Relaxed structures from a DFT study of these cases:
- cleavage on the (110) plane of HfC (Fm-3m)
- the (110) surface of HfC (Fm-3m)

They can include metastable forms, forms that only their symmetry keeps from distorting, and reference structures, such as a clean host or a free molecule. Many lattices were held, and may come from another functional. Learned potentials proposed many of the starting structures, and made any amorphous part.

A slab (10 C and 10 Hf atoms), relaxed in r2SCAN with the first 6 atoms held:
20
Lattice="3.2815 0 0 0 4.6408 0 0 0 28.9" pbc="T T F"
C 1.641 0 12.813
Hf 1.641 2.32 12.813
Hf 0 0 14.454
C 0 2.32 14.454
C 1.641 0 16.095
Hf 1.641 2.32 16.095
Hf 1.641 2.32 6.384
C 0 2.32 7.791
Hf 0 0 8.004
C 1.641 0 9.511
Hf 1.641 2.32 9.581
Hf 0 0 11.206
C 0 2.32 11.161
Hf 0 0 17.722
C 0 2.32 17.731
C 1.641 0 19.344
Hf 1.641 2.32 19.401
C 0 2.32 20.911
Hf 0 0 20.994
C 1.641 0 22.44

A slab (10 C and 10 Hf atoms), relaxed in r2SCAN with the first 6 atoms held:
20
Lattice="3.2815 0 0 0 4.6408 0 0 0 28.9" pbc="T T F"
C 1.641 0 12.813
Hf 1.641 2.32 12.813
Hf 0 0 14.454
C 0 2.32 14.454
C 1.641 0 16.095
Hf 1.641 2.32 16.095
Hf 1.643 2.322 6.382
C 0.001 2.319 7.79
Hf 0.003 4.639 8.007
C 1.641 0 9.509
Hf 1.644 2.32 9.59
Hf 0.003 0 11.214
C 3.281 2.319 11.154
Hf 3.267 4.638 17.714
C 0.007 2.321 17.775
Hf 1.614 2.308 19.268
C 1.636 0.001 19.426
Hf 0.053 4.632 20.991
C 0.926 2.028 21.55
C 1.567 3.124 21.765

A slab (10 C and 10 Hf atoms), relaxed in r2SCAN with the first 4 atoms held:
20
Lattice="3.2815 0 0 0 4.6408 0 0 0 27.3" pbc="T T F"
C 1.641 0 12.813
Hf 1.641 2.32 12.813
Hf 0 0 14.454
C 0 2.32 14.454
C 1.641 0 6.307
Hf 1.641 2.32 6.394
C 0 2.32 7.814
Hf 0 0 7.855
C 1.641 0 9.53
Hf 1.641 2.32 9.579
C 0 2.32 11.147
Hf 0 0 11.171
C 1.641 0 16.119
Hf 1.641 2.32 16.096
Hf 0 0 17.688
C 0 2.32 17.737
Hf 1.641 2.32 19.412
C 1.641 0 19.453
Hf 0 0 20.873
C 0 2.32 20.959

A slab (20 C and 20 Hf atoms), relaxed in r2SCAN with the first 8 atoms held:
40
Lattice="0 4.6408 0 -6.563 0 0 0 0 27.3" pbc="T T F"
C -4.922 0 12.813
C -1.641 0 12.813
Hf -4.922 2.32 12.813
Hf -1.641 2.32 12.813
Hf -3.282 0 14.454
Hf 0 0 14.454
C -3.282 2.32 14.454
C 0 2.32 14.454
C -4.922 0 6.311
C -1.641 0 6.311
Hf -4.922 2.32 6.396
Hf -1.641 2.32 6.396
C -3.282 2.32 7.814
C 0 2.32 7.814
Hf -3.282 0 7.853
Hf 0 0 7.853
C -4.922 0 9.533
C -1.641 0 9.533
Hf -4.922 2.32 9.58
Hf -1.641 2.32 9.58
C -3.282 2.32 11.145
C 0 2.32 11.145
Hf -3.282 0 11.168
Hf 0 0 11.168
C -4.922 0 16.121
C -1.641 0 16.121
Hf -4.922 2.32 16.099
Hf -1.641 2.32 16.099
Hf -3.282 0 17.687
Hf 0 0 17.687
C -3.282 2.32 17.734
C 0 2.32 17.734
Hf -4.922 2.32 19.414
Hf -1.641 2.32 19.414
C -4.922 0 19.453
C -1.641 0 19.453
Hf -3.282 0 20.871
Hf 0 0 20.871
C -3.282 2.32 20.955
C 0 2.32 20.955

A slab (20 C and 20 Hf atoms), relaxed in r2SCAN with the first 12 atoms held:
40
Lattice="0 4.6408 0 -6.563 0 0 0 0 28.9" pbc="T T F"
Hf -4.922 2.319 12.812
Hf -1.641 2.319 12.812
C -4.922 4.64 12.812
C -1.641 4.64 12.812
C -3.282 2.319 14.453
C 0 2.319 14.453
Hf -3.282 4.64 14.453
Hf 0 4.64 14.453
Hf -4.922 2.319 16.094
Hf -1.641 2.319 16.094
C -4.922 4.64 16.094
C -1.641 4.64 16.094
Hf -4.922 2.319 6.445
C -4.922 4.64 6.409
C -6.492 2.319 7.882
C -3.352 2.319 7.882
Hf -6.468 4.64 7.959
Hf -3.377 4.64 7.959
Hf -1.641 2.319 9.431
C -1.641 4.64 9.446
C -4.922 4.64 9.544
Hf -4.922 2.319 9.608
C -3.279 2.319 11.166
C -0.003 2.319 11.166
Hf -3.273 4.64 11.193
Hf -0.009 4.64 11.193
C -3.279 2.319 17.74
C -0.003 2.319 17.74
Hf -3.273 4.64 17.714
Hf -0.009 4.64 17.714
Hf -4.922 2.319 19.298
C -4.922 4.64 19.363
Hf -1.641 2.319 19.476
C -1.641 4.64 19.46
Hf -6.468 4.64 20.947
Hf -3.377 4.64 20.947
C -6.492 2.319 21.024
C -3.352 2.319 21.024
Hf -4.922 2.319 22.462
C -4.922 4.64 22.498

A slab (20 C and 20 Hf atoms), relaxed in r2SCAN with the first 12 atoms held:
40
Lattice="3.2815 -4.6408 0 3.2815 4.6408 0 0 0 28.9" pbc="T T F"
Hf 1.641 -2.32 12.813
C 1.641 0 12.813
C 4.922 0 12.813
Hf 1.641 2.32 12.813
C 3.281 -2.32 14.454
Hf 0 0 14.454
Hf 3.281 0 14.454
C 3.281 2.32 14.454
Hf 1.641 -2.32 16.095
C 1.641 0 16.095
C 4.922 0 16.095
Hf 1.641 2.32 16.095
Hf 1.641 -2.12 6.341
Hf 1.641 2.119 6.341
C 1.641 -0.001 6.415
C 3.281 -2.32 7.754
C 3.281 2.32 7.754
Hf 0.028 0 7.978
Hf 3.253 0 7.978
C 1.641 -0.001 9.52
C 4.922 0 9.51
Hf 4.922 -2.307 9.588
Hf 4.922 2.307 9.589
C 3.282 -2.32 11.143
C 3.281 2.321 11.143
Hf 0.002 0 11.206
Hf 3.279 0 11.206
Hf 0.006 0.005 17.684
Hf 3.275 0.005 17.684
C 3.257 -2.322 17.768
C 3.306 2.319 17.768
Hf 4.922 -2.261 19.217
C 1.641 -0.061 19.395
Hf 4.922 2.263 19.421
C 4.922 0.017 19.486
Hf 0.105 0.027 20.898
Hf 3.176 0.027 20.898
C 3.583 -2.326 21.148
C 2.98 2.315 21.148
C 1.641 1.8 21.47
